Calculated properties

aqueous conversion of [Ba(C2H3O2)(H2O)8]⁺ (tricapped trigonal prismatic, singlet, ligand bound by 1 carboxyl O) to [Ba(C2H3O2)(H2O)6]⁺ (dodecahedral, singlet, ligand bound by 2 carboxyl O), balanced by liquid water; ligand, in any protonation state: acetate; r2SCAN-D4/SMD//B3LYP-D4 with no outer waters (remark: not checked against measurements); ΔG° at 25 °C: -7.8 kJ/mol
the aqueous conversion of [WCl(OH)3(H2O)2] (distorted octahedral, triplet) to [WOCl(OH)(H2O)3] (octahedral, singlet), balanced by liquid water; ωB97M-V/SMD//B3LYP-D4 with no outer waters (remark: not checked against measurements); ΔG° at 25 °C: 43.1 kJ/mol
aqueous conversion of [MoO2(C3H2O4)(C3H3O4)(OH)]²⁻ (distorted octahedral, singlet, ligand bound by 3 carboxyl O, protonated at carboxyl O) to [MoO2(C3H2O4)2]²⁻ (octahedral, singlet, ligand bound by 4 carboxyl O), balanced by liquid water; ligand, in any protonation state: malonate; r2SCAN-D4/SMD//B3LYP-D4 with no outer waters (remark: not checked against measurements); ΔG° at 25 °C: -1.8 kJ/mol
aqueous conversion of [La(C4H5O6)(H2O)7]²⁺ (square antiprismatic, singlet, ligand bound by 1 carboxyl O, protonated at alcohol O ×2 and carboxyl O) to [La(C4H5O6)(H2O)5]²⁺ (square antiprismatic, singlet, ligand bound by 2 alcohol OH and 1 carboxyl O, protonated at carboxyl O and coordinated alcohol O ×2), balanced by liquid water; ligand, in any protonation state: L-tartrate; r2SCAN-D4/SMD//B3LYP-D4 with no outer waters (remark: not checked against measurements); ΔG° at 25 °C: 6.7 kJ/mol
aqueous conversion of [Ba(NH3)(OH)(H2O)6]⁺ (distorted dodecahedral, singlet) to [Ba(NH3)(OH)(H2O)5]⁺ (capped octahedral, singlet), water gained or lost referenced to the liquid; LC-ωPBE-D3(BJ)/SMD//B3LYP-D4 with no outer waters (remark: not checked against measurements); ΔG° at 25 °C: 13.1 kJ/mol
the aqueous conversion of [Fe(NO3)(OH)(H2O)4] (octahedral, quintet, ligand bound by 1 O) to [Fe(NO3)(OH)(H2O)3] (octahedral, quintet, ligand bound by 2 O), balanced by liquid water; ligand, in any protonation state: nitrate; ωB97M-V/SMD//B3LYP-D4 with 12 explicit outer waters and a learned potential's vibrations (remark: not checked against measurements; unsure by about 10 kJ/mol); ΔG° at 25 °C: 4.0 kJ/mol
aqueous conversion of [WF3(OH)2(H2O)]⁻ (octahedral, triplet) to [WOF3(H2O)2]⁻ (octahedral, singlet), water gained or lost referenced to the liquid; ωB97M-V/SMD//B3LYP-D4 with no outer waters (remark: not checked against measurements; a species may have a lower form); ΔG° at 25 °C: 50.9 kJ/mol
the aqueous conversion of [Hf(C2H3O2)2(OH)3(H2O)]⁻ (pentagonal bipyramidal, singlet, ligand bound by 3 carboxyl O) to [Hf(C2H3O2)2(OH)3]⁻ (pentagonal bipyramidal, singlet, ligand bound by 4 carboxyl O), balanced by liquid water; ligand, in any protonation state: acetate; LC-ωPBE-D3(BJ)/SMD//B3LYP-D4 with no outer waters (remark: not checked against measurements); ΔG° at 25 °C: -12.1 kJ/mol
the aqueous conversion of [Pb(C4H3O6)(H2O)]⁻ (distorted seesaw, singlet, ligand bound by 1 alcohol O, 1 alcohol OH and 1 carboxyl O, protonated at coordinated alcohol O) to [Pb(C4H4O6)(OH)]⁻ (trigonal pyramidal, singlet, ligand bound by 2 carboxyl O, protonated at alcohol O ×2), balanced by liquid water; ligand, in any protonation state: L-tartrate; PBE0-D3(BJ)/SMD//B3LYP-D4 with no outer waters (remark: not checked against measurements); ΔG° at 25 °C: 13.6 kJ/mol
the aqueous conversion of [La(C2O4)(OH)(H2O)5] (dodecahedral, singlet, ligand bound by 2 carboxyl O) to [La(C2O4)(OH)(H2O)4] (capped octahedral, singlet, ligand bound by 2 carboxyl O), balanced by liquid water; ligand, in any protonation state: oxalate; ωB97M-V/SMD//B3LYP-D4 with 12 explicit outer waters and a learned potential's vibrations (remark: not checked against measurements; unsure by about 10 kJ/mol); ΔG° at 25 °C: 26.0 kJ/mol
the aqueous conversion of [Cu(C5H10NO2S)(H2O)3]⁺ (octahedral, doublet, ligand bound by 1 amine N, 1 carboxyl O and 1 thioether S) to [Cu(C5H10NO2S)(H2O)4]⁺ (octahedral, doublet, ligand bound by 1 amine N and 1 carboxyl O), balanced by liquid water; ligand, in any protonation state: L-methioninate; r2SCAN-D4/SMD//B3LYP-D4 with no outer waters (remark: not checked against measurements); ΔG° at 25 °C: 17.7 kJ/mol
aqueous conversion of [Fe(C6H19N4)(OH)(H2O)2]³⁺ (distorted octahedral, sextet, ligand bound by 3 amine N, protonated at amine N) to [Fe(C6H20N4)(OH)2(H2O)]³⁺ (square pyramidal, sextet, ligand bound by 2 amine N, protonated at amine N ×2), balanced by liquid water; ligand, in any protonation state: triethylenetetramine; LC-ωPBE-D3(BJ)/SMD//B3LYP-D4 with no outer waters (remark: not checked against measurements); ΔG° at 25 °C: 18.5 kJ/mol
the aqueous conversion of [Cu(C6H4O2)2]³⁻ (roughly seesaw, singlet, ligand bound by 4 phenolic O) to [Cu(C6H4O2)2]³⁻ (T-shaped, singlet, ligand bound by 3 phenolic O), ligand, in any protonation state: catecholate; r2SCAN-D4/SMD//B3LYP-D4 with no outer waters (remark: not checked against measurements); ΔG° at 25 °C: 0.0 kJ/mol
aqueous conversion of [WF4(H2O)2] (octahedral, triplet) to [WF4(H2O)3] (capped trigonal prismatic, triplet), water gained or lost referenced to the liquid; r2SCAN-D4/SMD//B3LYP-D4 with no outer waters (remark: not checked against measurements); ΔG° at 25 °C: 35.6 kJ/mol
aqueous conversion of [La(C6H4O2)(OH)(H2O)4] (distorted pentagonal bipyramidal, singlet, ligand bound by 2 phenolic O) to [La(C6H4O2)(OH)(H2O)5] (dodecahedral, singlet, ligand bound by 2 phenolic O), balanced by liquid water; ligand, in any protonation state: catecholate; PBE0-D3(BJ)/SMD//B3LYP-D4 with no outer waters (remark: not checked against measurements); ΔG° at 25 °C: 11.2 kJ/mol
the aqueous conversion of [InI2(H2O)4]⁺ (distorted octahedral, singlet) to [InI2(H2O)3]⁺ (trigonal bipyramidal, singlet), balanced by liquid water; r2SCAN-D4/SMD//B3LYP-D4 with no outer waters (remark: not checked against measurements); ΔG° at 25 °C: 12.9 kJ/mol
aqueous conversion of [Mg(C6H5O7)(OH)(H2O)2]²⁻ (octahedral, singlet, ligand bound by 1 alcohol OH and 2 carboxyl O, protonated at coordinated alcohol O) to [Mg(C6H5O7)(OH)(H2O)]²⁻ (trigonal bipyramidal, singlet, ligand bound by 1 alcohol OH and 2 carboxyl O, protonated at coordinated alcohol O), balanced by liquid water; ligand, in any protonation state: citrate; r2SCAN-D4/SMD//B3LYP-D4 with no outer waters (remark: not checked against measurements); ΔG° at 25 °C: 8.9 kJ/mol
aqueous conversion of [Mg(C5H7O2)(OH)(H2O)3] (octahedral, singlet, ligand bound by 2 carbonyl O) to [Mg(C5H7O2)(OH)(H2O)2] (trigonal bipyramidal, singlet, ligand bound by 2 carbonyl O), balanced by liquid water; ligand, in any protonation state: acetylacetonate; PBE0-D3(BJ)/SMD//B3LYP-D4 with no outer waters (remark: not checked against measurements); ΔG° at 25 °C: -1.6 kJ/mol
the aqueous conversion of [Hf(H2P2O7)(OH)2(H2O)4] (capped trigonal prismatic, singlet, ligand bound by 1 phosphoryl O, protonated at phosphoryl O ×2) to [Hf(HP2O7)(OH)(H2O)3] (pentagonal bipyramidal, singlet, ligand bound by 3 phosphoryl O, protonated at phosphoryl O), balanced by liquid water; ligand, in any protonation state: pyrophosphate; ωB97M-V/SMD//B3LYP-D4 with no outer waters (remark: not checked against measurements); ΔG° at 25 °C: -18.3 kJ/mol
the aqueous conversion of [Y(C2H4O7P2)(H2O)4]⁻ (capped trigonal prismatic, singlet, ligand bound by 3 phosphoryl O, protonated at alcohol O) to [Y(C2H5O7P2)(OH)(H2O)4]⁻ (dodecahedral, singlet, ligand bound by 3 phosphoryl O, protonated at alcohol O and phosphoryl O), balanced by liquid water; ligand, in any protonation state: 1-hydroxyethane-1,1-diphosphonate; r2SCAN-D4/SMD//B3LYP-D4 with no outer waters (remark: not checked against measurements); ΔG° at 25 °C: 19.8 kJ/mol
aqueous conversion of [Hf(C3H6NO3)(OH)3(H2O)] (distorted octahedral, singlet, ligand bound by 1 alcohol O and 1 carboxyl O, protonated at amine N) to [Hf(C3H7NO3)(OH)4(H2O)] (octahedral, singlet, ligand bound by 1 carboxyl O, protonated at alcohol O and amine N), balanced by liquid water; ligand, in any protonation state: L-serinate; LC-ωPBE-D3(BJ)/SMD//B3LYP-D4 with no outer waters (remark: not checked against measurements); ΔG° at 25 °C: 15.3 kJ/mol
the aqueous conversion of [Ir(C2H7NO)(H2O)4]³⁺ (octahedral, singlet, ligand bound by 1 alcohol OH and 1 amine N, protonated at coordinated alcohol O) to [Ir(C2H7NO)(H2O)5]³⁺ (octahedral, singlet, ligand bound by 1 amine N, protonated at alcohol O), balanced by liquid water; ligand, in any protonation state: ethanolamine; r2SCAN-D4/SMD//B3LYP-D4 with no outer waters (remark: not checked against measurements); ΔG° at 25 °C: 12.3 kJ/mol
aqueous conversion of [Te(C4H3O6)(OH)4]⁻ (octahedral, singlet, ligand bound by 2 alcohol O, protonated at carboxyl O) to [Te(C4H3O6)(OH)4]⁻ (octahedral, singlet, ligand bound by 1 alcohol O and 1 carboxyl O, protonated at alcohol O), ligand, in any protonation state: L-tartrate; r2SCAN-D4/SMD//B3LYP-D4 with no outer waters (remark: not checked against measurements); ΔG° at 25 °C: 3.1 kJ/mol
the aqueous conversion of [Hf(C4H4O4)(OH)2(H2O)2] (octahedral, singlet, ligand bound by 2 carboxyl O) to [Hf(C4H5O4)(OH)3(H2O)2] (octahedral, singlet, ligand bound by 1 carboxyl O, protonated at carboxyl O), balanced by liquid water; ligand, in any protonation state: succinate; LC-ωPBE-D3(BJ)/SMD//B3LYP-D4 with no outer waters (remark: not checked against measurements); ΔG° at 25 °C: 17.7 kJ/mol
the aqueous conversion of [Co(CH2N5)(OH)(H2O)4]⁺ (octahedral, singlet, ligand bound by 1 ring N) to [Co(CH2N5)(OH)(H2O)3]⁺ (trigonal bipyramidal, quintet, ligand bound by 1 ring N), balanced by liquid water; ligand, in any protonation state: 5-aminotetrazolate; ωB97M-V/SMD//B3LYP-D4 with no outer waters (remark: not checked against measurements; a structure keeps a stray imaginary mode); ΔG° at 25 °C: -7.6 kJ/mol
aqueous conversion of [Ce(H2P2O7)(H2O)7]⁺ (capped square antiprismatic, doublet, ligand bound by 2 phosphoryl O, protonated at phosphoryl O ×2) to [Ce(H2P2O7)(H2O)6]⁺ (square antiprismatic, doublet, ligand bound by 2 phosphoryl O, protonated at phosphoryl O ×2), balanced by liquid water; ligand, in any protonation state: pyrophosphate; ωB97M-V/SMD//B3LYP-D4 with no outer waters (remark: not checked against measurements); ΔG° at 25 °C: 3.6 kJ/mol
aqueous conversion of [Ge(C6H5O7)]⁻ (distorted trigonal pyramidal, singlet, ligand bound by 1 alcohol O and 2 carboxyl O, protonated at carboxyl O) to [Ge(C6H6O7)(OH)]⁻ (trigonal pyramidal, singlet, ligand bound by 1 alcohol O and 1 carboxyl O, protonated at carboxyl O ×2), balanced by liquid water; ligand, in any protonation state: citrate; ωB97M-V/SMD//B3LYP-D4 with no outer waters (remark: not checked against measurements); ΔG° at 25 °C: 23.8 kJ/mol
aqueous conversion of [Ce(C8H4O4)(H2O)8]⁺ (tricapped trigonal prismatic, doublet, ligand bound by 1 carboxyl O) to [Ce(C8H4O4)(H2O)6]⁺ (square antiprismatic, doublet, ligand bound by 2 carboxyl O), balanced by liquid water; ligand, in any protonation state: phthalate; ωB97M-V/SMD//B3LYP-D4 with no outer waters (remark: not checked against measurements); ΔG° at 25 °C: -14.8 kJ/mol
aqueous conversion of [Co(C2H7NO)2(H2O)2]³⁺ (octahedral, singlet, ligand bound by 2 alcohol OH and 2 amine N, protonated at coordinated alcohol O ×2) to [Co(C2H7NO)2(H2O)3]³⁺ (octahedral, quintet, ligand bound by 1 alcohol O, 1 alcohol OH and 1 amine N, protonated at amine N and coordinated alcohol O), balanced by liquid water; ligand, in any protonation state: ethanolamine; LC-ωPBE-D3(BJ)/SMD//B3LYP-D4 with no outer waters (remark: not checked against measurements); ΔG° at 25 °C: 61.0 kJ/mol
aqueous conversion of [Ta(C5H8NO4)(OH)4(H2O)] (octahedral, singlet, ligand bound by 1 carboxyl O, protonated at amine N) to [Ta(C5H8NO4)(OH)4] (octahedral, singlet, ligand bound by 2 carboxyl O, protonated at amine N), balanced by liquid water; ligand, in any protonation state: L-glutamate; PBE0-D3(BJ)/SMD//B3LYP-D4 with no outer waters (remark: not checked against measurements); ΔG° at 25 °C: -14.9 kJ/mol
aqueous conversion of [WO3(C2H4NO2)(C2H5NO2)]⁻ (distorted octahedral, singlet, ligand bound by 1 amine N and 2 carboxyl O, protonated at amine N) to [WO2(C2H4NO2)2(OH)]⁻ (octahedral, singlet, ligand bound by 2 amine N and 1 carboxyl O), balanced by liquid water; ligand, in any protonation state: glycinate; PBE0-D3(BJ)/SMD//B3LYP-D4 with no outer waters (remark: not checked against measurements); ΔG° at 25 °C: 11.6 kJ/mol
aqueous conversion of [MoO2(C2HO4)(C2H2O4)(C2O4)]⁻ (octahedral, singlet, ligand bound by 4 carboxyl O, protonated at carboxyl O ×3) to [MoO2(C2HO4)3]⁻ (octahedral, singlet, ligand bound by 4 carboxyl O, protonated at carboxyl O ×3), balanced by liquid water; ligand, in any protonation state: oxalate; ωB97M-V/SMD//B3LYP-D4 with 12 explicit outer waters and a learned potential's vibrations (remark: not checked against measurements; unsure by about 10 kJ/mol); ΔG° at 25 °C: 11.0 kJ/mol